First-principles data

According to HSE06@PBE, a two-dimensional (2D) nanosheet of gallium(II) sulfide (2L, parallel, top-layer S over bottom-layer Ga) has an ionisation energy of 6.47 eV.
According to DFT-LDA, a sheet of WS2 (two layers, turned 180°, S over S) has an ionisation energy of 5.74 eV.
At the DFT-LDA level, a two-dimensional (2D) nanosheet of tin disulfide shows an ionisation energy of 6.89 eV.
According to PBE+D3(BJ), a two-dimensional (2D) nanosheet of ZrSSe (180°-twisted bilayer, S-on-Zr stacking) (remark: doubtful) has an ionisation energy of 5.79 eV.
According to PBEsol+D3, a two-dimensional (2D) nanosheet of indium monotelluride (180°-twisted bilayer, Te-on-In stacking) has an ionisation energy of 5.02 eV.
According to optB88-vdW, a two-dimensional (2D) nanosheet of SnBiSbTe4 (2L, θ = 0°, Te aligned over a deeper Te atom) (remark: doubtful) has an ionisation energy of 5.18 eV.
At the GGA-PBE level, a two-dimensional (2D) nanosheet of hafnium diselenide shows an ionisation energy of 5.51 eV.
According to PBE+D3(BJ), a two-dimensional (2D) nanosheet of InGaSTe (2L, parallel, top-layer S over bottom-layer Ga) (remark: doubtful) has an ionisation energy of 4.71 eV.